First-principles data

β-Si3N4(0001) surface with OH and NH densities of 6.0 and 6.0 per nm², after 5.3 HF per nm² were adsorbed, removal of one surface atom as NH3(g), lateral cell area of 1.50 nm² by rev-vdW-DF2//r2SCAN+rVV10 (remark: not checked against measurements; a rebuilt layer, which a real surface needn't reach; an upper bound; the starting surface has a lower form) => removal energy (at the easiest site found, with any ligands taken from the surface) 0.60 eV